ordered CaSe$_{0.5}$S$_{0.5}$ (R$\bar{3}$m) by HSE06 hybrid DFT => calculated E$_g$ 3.05 eV
Zr7Pb2C6 (P-3m1) by r2SCAN meta-GGA => magnetization M 0.00 μB/atom
Sn$_4$Ga$_{20}$TeO$_{40}$ (C2/m) by r²SCANh => calculated E$_g$ 2.30 eV
Mg12AlB17O39 (I-4) by r2SCAN meta-GGA => formation energy from the elements -2.79 eV per atom
Lu$_2$Se$_2$S (R$\bar{3}$m) by rev-vdW-DF2 => cell volume per atom 25.4 Å3/atom
Zr4AgC2 (P63/mmc) by r2SCAN meta-GGA => cell volume per atom 17.4 Å3/atom
Ca3AuSi4 (P-6) by r2SCAN meta-GGA => magnetization M 0.00 μB/atom
ZnTa2O6 (P-31m) by r2SCAN meta-GGA => mass per unit volume 8.40 g/cm³, signed distance to the hull of all other phases (positive above) 50 meV atom⁻¹, cohesive energy per atom 6.57 eV per atom
Sc2C3 (I4/mmm), (110) surface by r2SCAN meta-GGA => surface energy γ 1.39 J m-2
SnNb$_3$Ti$_5$O (C222$_1$) by DFT (PBEsol) => mass per unit volume 6.80 g/cm³, signed distance to the hull of all other phases (positive above) 93 meV atom⁻¹, DOS at the Fermi level 1.07 per eV per atom
wurtzite BeS (P63mc) by r²SCAN+rVV10 => cell volume per atom 14.4 Å3/atom
HfY$_2$S$_5$ (C2/m) by r2SCAN meta-GGA => magnetization M 0.00 μB/atom
SnSr (Cmcm) by HSE06 hybrid DFT => calculated E$_g$ 0.00 eV
Nb$_5$TiGe$_6$Sb$_5$Te (P4mm) by r2SCAN meta-GGA => cell volume per atom 19.2 Å3/atom
MgPd2Pt5 (I4/mmm) by r2SCAN meta-GGA => modulus of elasticity in shear 78 GPa, Young's modulus of elasticity 208 GPa
MnP-type MoAs, (210) surface by r2SCAN meta-GGA => vacuum work function 4.53 eV
Ir2Zn2B (Immm) by r2SCAN meta-GGA => modulus of elasticity in shear 74 GPa, Young's modulus of elasticity 196 GPa
Bi$_3$SnTi$_3$Cs (R$\bar{3}$m) by r²SCAN+rVV10 => magnetization M 0.00 μB/atom
Cu$_5$S$_3$ (P6$_3$/mmc) by r2SCAN meta-GGA => formation energy from the elements -0.21 eV per atom
Ba$_8$K$_4$SbAs$_3$O$_4$ (Pm), (121) surface, against: Si by r²SCAN+rVV10 => ionisation potential from a semi-local functional 1.90 eV, CBM depth below vacuum (semi-local functional) 1.01 eV
BaSc4ReOsSb (Cmcm) by r²SCAN+rVV10 => calculated E$_g$ 0.00 eV
Bi$_3$Li$_{11}$Fr$_2$Te$_2$ (R3m) by r²SCAN+D4 => mass per unit volume 4.38 g/cm³, DOS at the Fermi level 0.159 per eV per atom
CuLu$_2$CsTeSe$_3$ (Cmcm) by HSE06 hybrid DFT => calculated direct gap E$_g$^dir 1.50 eV, calculated band gap in the presence of spin-orbit coupling 1.27 eV
Ti$_2$LaNaO$_6$ (Pmc2$_1$) by r2SCAN meta-GGA => compression modulus 155 GPa
CsCl-type GaRu by r²SCAN+rVV10 => magnetization M 0.00 μB/atom
WTi$_4$C$_5$ (I4/m) by r2SCAN meta-GGA => formation energy from the elements -0.84 eV per atom
Ta$_9$Na$_8$N$_{18}$ (C2/m), (33$\bar{2}$) surface by r2SCAN meta-GGA => surface energy γ 0.95 J m-2
Sn$_8$Fe$_2$MnNb (P422) by r²SCAN+rVV10 => largest atomic magnetic moment 3.66 μB, saturation magnetic polarisation J$_s$ 0.34 T, magnitude of the spin polarisation P at the Fermi energy 15 %, energy change from FM to the most stable non-FM ordering 14 meV per magnetic atom
Nb$_8$Na$_{23}$O$_{32}$ (Cm) by r2SCAN meta-GGA => formation energy from the elements -2.41 eV per atom
ordered Ge$_{0.125}$Si$_{0.875}$ (R$\bar{3}$m) by HSE06 hybrid DFT => calculated direct gap E$_g$^dir 1.93 eV, calculated band gap in the presence of spin-orbit coupling 0.96 eV, mass per unit volume 2.74 g/cm³
Sc$_2$Se$_2$S (C2/m) by r2SCAN meta-GGA => formation energy from the elements -2.04 eV per atom
Ta$_4$K$_3$N$_8$ (P$\bar{4}$) by r2SCAN meta-GGA => formation energy from the elements -0.96 eV per atom